{"formula": "La4NiAu3", "sg": "Pmm2", "xc": "DFT-r2SCAN", "atomic volume [Å3/atom]": 27}
{"formula": "rhombohedral Rb2CePd3F12", "sg": "R-3m", "xc": "DFT-r2SCAN", "energy separation between the two highest valence bands [eV]": 0.00}
{"formula": "orthorhombic NiRh3As2", "sg": "Ibam", "xc": "DFT-r2SCAN", "unscreened Drude plasma frequency ħω_p [eV]": 3.30, "lowest of the three principal unscreened plasma energies [eV]": 3.19, "position of the lowest plasmon resonance [eV]": 22.11, "total solar absorptance of an opaque surface [%]": 48, "daylight transmission at 10 nm thickness [%]": 24, "hyperbolic window width [eV]": 0.00}
{"formula": "orthorhombic Pd8AgSn2", "sg": "Immm", "xc": "DFT-r2SCAN", "ε_1 at 633 nm": -8.5, "imaginary part of the dielectric constant at a wavelength of 633 nm": 18}
{"formula": "monoclinic La2IrCu2", "sg": "C2/m", "xc": "DFT-r2SCAN", "reflectance at 450 nm [%]": 50, "reflectance at 550 nm [%]": 50, "reflectance at 633 nm [%]": 53, "reflectance at 650 nm [%]": 53}
{"formula": "NaLaMgWO6", "sg": "C2/m", "xc": "r2SCAN+SOC", "valence-band spin-splitting energy [meV]": 0.00, "spin-splitting parameter α of the valence band [eV Å]": 0.00, "conduction-band spin splitting [meV]": 0.00, "k-linear conduction-band spin-splitting coefficient [eV Å]": 0.00}
{"formula": "tetragonal CoPt5Sb", "sg": "P4/mmm", "xc": "DFT-r2SCAN", "largest sphere-integrated spin magnetisation [μ_B]": 2.39}
{"formula": "monoclinic Y2MgIr2", "sg": "C2/c", "xc": "DFT-r2SCAN", "CIE L*": 75, "CIELAB a* (+ red, − green)": 2, "b*": 0.00, "CIELAB chroma C*": 2}
{"formula": "tetragonal Ti2FePtSb2", "sg": "I-42d", "xc": "DFT-r2SCAN", "electron eff. mass (ab plane) [m0]": 0.78, "electron mass parallel to the c-axis [m0]": 0.83}
{"formula": "hexagonal Sc5Ag3", "sg": "P63/mcm", "xc": "DFT-r2SCAN", "heat of formation [eV atom⁻¹]": -0.1}
{"formula": "rhombohedral Mg2CdPuO6", "sg": "R3", "xc": "DFT-r2SCAN", "atomic volume [Å3/atom]": 12}
{"formula": "tetragonal Ta6VPd", "sg": "I4/mmm", "xc": "DFT-r2SCAN", "abs(m_spin) on V (SOC) [μ_B]": 0.84}